Simulation summary

K2SCl6 (Fm-3m)
functional: HSE06
calculated min. direct gap: 3.020 eV

gamma'-MoC (P63/mmc), at 8 GPa
functional: PBEsol
DOS within ~0.2 eV of EF: 0.340 states/eV per atom

CoRu3 (C2/m)
functional: HSE12s
lowest zone-center optical phonon frequency (negative if imaginary): 110.4 cm⁻¹

Ta2AuZn (Cmm2)
functional: TM
E_f: -0.1 eV/atom